Simulation summary

wurtzite-structure AlN with 8.33% of its cation sites occupied by In, (0001) film with εxx = εyy = -1% in the film plane, one Al44In4N48 SQS supercell, all dipoles reversed together via the layered hexagonal structure
functional: r2SCAN+rVV10
remark: this method missed its lab check; real films switch at far lower fields
intrinsic coercive field from the maximum slope of the switching path, forward: 43.7 MV/cm
backward intrinsic coercive field (maximum-slope estimate from the switching path): 43.7 MV/cm

layer-doped antipolar Pbca HfO2 (50% Zr on a cation basis, filling in turn neighboring cation planes whose normal is the polar phase's b axis), no external stress, supercell composition Hf16Zr16O64
functional: GGA-PBEsol
short lattice constant of the pseudocubic cell: 5.007 Å
intermediate pseudo-cubic cell parameter: 5.058 Å
longest pseudocubic axis: 5.233 Å

reaction RhCl(CO)2* + H* → Rh(CO)2* + HCl* on the Rh(111) surface
functional: harmonic transition-state theory on r2SCAN+rVV10//rev-vdW-DF2
remark: the same calculation in rev-vdW-DF2 missed its lab check on barriers; no saddle, and the path may rise further; the slab's lower magnetic state isn't used
200 °C forward rate constant per site at unit coverages, log10(k/s⁻¹): -5.5
300 °C forward rate constant per site at unit coverages, log10(k/s⁻¹): -1.8
400 °C forward rate constant per site at unit coverages, log10(k/s⁻¹): 0.8
log10 of the reverse reaction rate per site in s⁻¹ at unit coverages and 300 °C: 9.5

dissociative electron attachment to gas-phase CrOBr2 yielding O⁻ and CrBr2
functional: B2GP-PLYP-D3(BJ)//ωB97X-D3(BJ)
remark: not checked against measurements; spin-contaminated
0 K thermochemical threshold energy: 3.50 eV

zinc-blende Si0.5Ge0.5, carbon substitutional on silicon complexed with a vacant silicon site (C(Si)–Va(Si)), an ordered alloy, charge -1, spin 1/2, about Cs symmetry, nucleus: Ge with 3 Si at 2.42 to 2.45 Å, 3.38 Å from the atom with the most spin
functional: r2SCAN on HSE06 geometries
remark: the ground state is unsure; may be spin-contaminated; rough, as it's sensitive to the k-mesh; the isotropic part lacks core polarization
a_iso(⁷³Ge): -104 MHz
⁷³Ge dipolar hyperfine constant T (A∥ = a_iso + 2T): -3.24 MHz

SiH2N(CH3)2* ⟶ N(CH3)2* + SiH2* dissociation on the mixed Ru/Si-terminated (110) facet of RuSi (CsCl type)
functional: harmonic transition-state theory on rev-vdW-DF2
remark: this method missed its lab check on barriers; the saddle has no imaginary mode on a rigid slab
decadic logarithm of the forward rate coefficient in s⁻¹ at 200 °C: 1.5
decadic logarithm of the forward rate coefficient in s⁻¹ at 300 °C: 3.6
decadic logarithm of the forward rate coefficient in s⁻¹ at 400 °C: 5.1
log10 of the reverse reaction rate per site in s⁻¹ at unit coverages and 300 °C: 11.4

elementary step H2O* + I* → HI* + OH* on Al/Ni-terminated NiAl(110)
functional: r2SCAN+rVV10//rev-vdW-DF2
remark: the same calculation in rev-vdW-DF2 missed its lab check
activation energy relative to the separately adsorbed reactants: 1.45 eV

gaseous Ir(allyl), name: (allyl)iridium
functional: ωB97X-D3(BJ)
center-to-ligand d_min(Ir–C): 2.011 Å
longest Ir–C distance from the central atom to a ligand: 2.032 Å

amorphous InGaZnO4 generated with a cooling rate of 3 K/ps, In atom (bonded to 5 O; 2.86 Å from the defect) at interstitial H (charge -1; as H on metal; nearest metals Zn at 1.6 Å, Zn at 1.7 Å, Ga at 2.7 Å, In at 2.9 Å and In at 3.3 Å)
functional: r²SCAN
remark: not checked against measurements; a learned potential made the glass; usually not the lowest form at this charge; without the cell's charged background, about 0.2 eV higher per unit of positive charge; with the core hole its sign may differ
initial-state chemical shift of the In 1s binding energy from its mean in the defect-free film: -0.17 eV
initial-state In 1s core-level binding energy shift relative to the same atom in the defect-free structure: -0.15 eV

alpha-aluminum oxide [R-3c], carbon substitutional on oxygen (C(O)), q = +4, C displaced from the lattice site on relaxation, similar to a vacancy–interstitial complex
functional: r²SCAN
d(C–O) for the 2 closest O neighboring C or its starting site: 1.33 Å
C–O stretching force constant for the 2 nearest O atoms among the neighbors of C and of its initial site: 28.9 eV/Å²
d(C–Al) for the 2 closest Al neighboring C or its starting site: 2.81 Å
C–Al stretching force constant for the 2 nearest Al atoms among the neighbors of C and of its initial site: 0.6 eV/Å²
distance r(C–Al) to the 3rd–4th nearest Al (counting atoms neighbouring C or its initial position): 2.88 Å
k_stretch(C–Al) for the 3rd–4th closest Al to C among those adjacent to it or to its initial site: 0.5 eV/Å²

pair of neutral B and Si atoms in vacuum, lowest electronic state found, relative to the separated-atom limit
functional: scalar-relativistic PBE0
remark: not checked against measurements
potential energy of interaction with the atoms 0.7 Å apart: 78.25 eV
potential energy of interaction with the atoms 0.8 Å apart: 51.15 eV
potential energy of interaction with the atoms 0.9 Å apart: 34.32 eV
potential energy of interaction with the atoms 1 Å apart: 22.82 eV
potential energy of interaction with the atoms 1.1 Å apart: 14.58 eV
potential energy of interaction with the atoms 1.2 Å apart: 8.722 eV

amorphous In-Ga-Zn oxide (In:Ga:Zn = 2:1:3), Ga atom (bonded to 5 O; 3.98 Å from the defect) at an O vacancy (charge 0; the missing O was bonded to 2 In and 2 Zn; nearest metals Zn at 1.6 Å, In at 1.7 Å, In at 2.4 Å, Zn at 2.4 Å and Zn at 3.7 Å)
functional: LAK on r2SCAN geometries
remark: such values missed their lab check; a learned potential made the glass
quadrupole interaction constant C_Q of the ⁷¹Ga nucleus: -15.5 MHz

wurtzite AlN(0001) film sandwiched between two Al(111) electrodes under short-circuit boundary conditions, 8 cation planes thick, fcc Al strained to fit the film, abrupt single-domain model, polarized from bottom to top, with one N moved from the film's outermost layer into the electrode at the top interface, one per 58 Å², neutral cell
functional: PBEsol on r2SCAN+rVV10 geometries
remark: not checked against measurements; an electrode reconstructed
reaction energy for nitrogen transfer from the film into the electrode: 3.28 eV

h-boron nitride [P6_3/mmc], titanium at an interstitial site (Ti(i)), atoms exchanged with reservoirs of the pure elements
functional: rev-vdW-DF2 with HSE06 band edges
remark: a lower state may be missing; not checked against measurements
defect formation energy E^f for a mid-gap Fermi level: 2.72 eV
energetically most favorable charge state, Fermi level halfway between VBM and CBM: 1 e

beta-Si3N4 [P63/m], B on Si's site next to C on N's site, charge +1, C1 symmetry, local vibrational mode: the 2nd highest of 3
functional: RPBE at r2SCAN's lattice
remark: may lie within the host's longitudinal optical band
harm. freq.: 1139 cm^-1

nitrogen-on-oxygen substitutional defect in amorphous indium-gallium-zinc oxide (In:Ga:Zn molar ratio of 2:1:1), avg. over sites
functional: HSE
remark: a learned potential made the glass; not checked against measurements, and a related check on crystals missed; a single hole may be bound too weakly
U_eff: -0.09 eV

gallium arsenide [F-43m], copper on the gallium sublattice at the As-core 90° Shockley partial dislocation, Burgers vector 1/6⟨112⟩, line along ⟨110⟩, glide plane (111), core structure: glide set, with the double-period reconstruction, one defect per 16.0 Å of line
functional: r²SCAN
remark: this method missed its lab check in Si; includes the potential of a charged line, which depends on the cell
binding energy to the dislocation (positive = attractive) at a Fermi level 0.2 eV above the VBM: 0.91 eV
binding energy to the dislocation (positive = attractive) at a Fermi level 0.82 eV above the VBM: 1.11 eV

Cu3Al [Pmmn], vacant copper site (Va(Cu)), the 4e Cu site, with the a axis shorter than b
functional: r2SCAN + defect scattering theory
remark: not checked against measurements
Tr(Δρ0)/(3c) (c → 0): 3.32 μΩ cm per at.%
Δρ0,a/c in the dilute limit: 2.57 μΩ cm per at.%
dilute-limit defect resistivity per at.% for current along b: 3.62 μΩ cm per at.%
specific residual resistivity along the c axis (dilute limit): 3.76 μΩ cm per at.%

Zr4Al3 [P6/mmm], Zr excess of 0.2 at.%
functional: PBEsol + transition-state theory with r2SCAN vibrations
remark: the same calculation in r2SCAN missed its lab check on diffusion in compounds; leaves out a mechanism that could be faster; a lower path may exist
activation energy for net-transport (non-tracer) diffusion of Al along the c axis at 300 °C: 5.88 eV
log10 of the mass-transport (non-tracer) diffusion coefficient of Al along the c axis in cm²/s at 100 °C: -75.4
log10 of the mass-transport (non-tracer) diffusion coefficient of Al along the c axis in cm²/s at 300 °C: -47.7
log10 of the mass-transport (non-tracer) diffusion coefficient of Al along the c axis in cm²/s at 400 °C: -40.0

calcium-doped HfO2 in the polar Pca2_1 phase, Ca on 3.12% of cation sites with compensating V_O on 1.56% of O sites, Hf31CaO63 SQS (one configuration), (001) film, in-plane strain +3% biaxial, single domain, long axis labelled 1, polarization axis labelled 3 with its sense taken from the fluorite parent
functional: GGA-PBEsol
remark: not checked against measurements
stiffness coefficient C11: 131 GPa
stiffness coefficient C22: 322 GPa
stiffness coefficient C33: 318 GPa
stiffness coefficient C23: 89 GPa
stiffness coefficient C13: 32 GPa
stiffness coefficient C12: 18 GPa

wurtzite AlN [P63mc], B on N's site, charge -2, no free-carrier scattering, 1e20 defects/cm³, averaged over directions
functional: r2SCAN + T-matrix and Boltzmann transport
remark: this method missed its lab check on dopants that give free carriers; the defect's scattering is probably a little low; the change in the bonds probably reaches beyond the atoms calculated
lattice thermal conductivity suppression (1 − κL/κL,0) at 300 K: 45 %
added lattice thermal resistivity Δ(1/κL) at 300 K: 2.4 m K/kW

amorphous SiO2 with 4.1 F per nm², Mo(CO)6 adsorbed, 1.45 nm² cell
functional: transition-state theory on optB88-vdW//r2SCAN+rVV10
remark: not checked against measurements; one patch of a glass that a learned potential made; the slab has a lower form
Arrhenius parameter Ea of molecular desorption at 250 °C: 0.72 eV
base-10 logarithm of the rate constant for desorption of the intact molecule in s⁻¹ at 150 °C: 8.6
base-10 logarithm of the rate constant for desorption of the intact molecule in s⁻¹ at 250 °C: 10.2
base-10 logarithm of the rate constant for desorption of the intact molecule in s⁻¹ at 350 °C: 11.3
base-10 logarithm of the rate constant for desorption of the intact molecule in s⁻¹ at 450 °C: 12.1

reaction star-C4* → CCC* + C* on Si-terminated tetragonal WSi2(112), star-C4: three bare carbon atoms around a fourth
functional: RPBE//rev-vdW-DF2
remark: the surface itself rearranges
intrinsic activation energy of the surface step, from the adsorbed reactant: 0.69 eV

germanium [Fd-3m], N substituting for Ge at an extrinsic stacking fault (ESF) on (111), q = 0, including its carrier, as in heavily doped material
functional: PBEsol on rescaled r2SCAN geometries (VASP)
remark: not checked against measurements
ΔE_seg (site adjacent to the fault plane, nearest position, negative = segregation favored): -0.027 eV
segregation energy at the lowest-energy site near the fault (negative = bound): -0.050 eV

tungsten [Im-3m], fully relaxed (123)[-1-11] shear deformation
functional: RPBE
remark: the same calculation in r2SCAN missed its lab check
theoretical strength in shear τth (first local maximum of the Cauchy stress): 16.7 GPa

COH(ads) → CO(ads) + H(ads) on Si-terminated RhSi(011) (MnP type, axes b < a < c)
functional: optB88-vdW//rev-vdW-DF2
remark: not checked against measurements
reaction energy E_rxn, non-interacting separate adsorbates: -1.47 eV

2V_S (adjacent, same sublayer) in free-standing monolayer 1T-SnS2
functional: rev-vdW-DF2
remark: the same atoms are lower as another defect; not checked against measurements
q = 0 formation energy w.r.t. α-S: 2.65 eV
energy of formation when neutral, tin-rich environment: 1.54 eV
energy of formation when neutral, sulfur-rich environment: 2.65 eV

pair of neutral F and Tc atoms in vacuum, lowest electronic state found, relative to the separated-atom limit
functional: scalar-relativistic MP2
remark: not checked against measurements
potential energy of interaction with the atoms 0.3 Å apart: 2988.9 eV
potential energy of interaction with the atoms 0.35 Å apart: 2032.3 eV
potential energy of interaction with the atoms 0.4 Å apart: 1438.5 eV
potential energy of interaction with the atoms 0.45 Å apart: 1050.5 eV
potential energy of interaction with the atoms 0.5 Å apart: 778.8 eV
potential energy of interaction with the atoms 0.6 Å apart: 423.7 eV

amorphous indium-gallium oxide (2:1 In:Ga), In atom (bonded to 6 O at 2.10 to 2.39 Å), non-defective cell, melt-quench realization 1
functional: r2SCAN with semicore states
remark: such values missed their lab check, which had only other elements; a learned potential made the glass
¹¹⁵In NQCC (C_Q): -157 MHz

first transition state in the aqueous cleavage of the Si-O bond of Si(OH)3-OB(OH)2 (a cluster model of borosilicate glass) by OH⁻, 3 further explicit waters, etchant at 1 mol/L, associative path; at this point: Si-O forms and H transfer
functional: B3LYP-D4/C-PCM
Si–O(leaving group) distance: 1.675 Å
magnitude of the imaginary vibrational frequency: 516 cm^-1
length of the forming Si–O bond: 2.016 Å
∠(incoming group···central atom–leaving group): 88 degrees

the gas-phase ligand exchange NbF5 + Zn(C2H5)2 → Nb(C2H5)F4 + Zn(C2H5)F
functional: PBE0-D3(BJ)//ωB97X-D3(BJ)
remark: not checked against measurements
heat of reaction ΔH at 298 K: 32.1 kJ/mol

PH* dissociation to H* and P* on the Al-terminated θ-CuAl2(001) surface
functional: r2SCAN+rVV10//rev-vdW-DF2
remark: not checked against measurements
reaction energy E_rxn, non-interacting separate adsorbates: -0.24 eV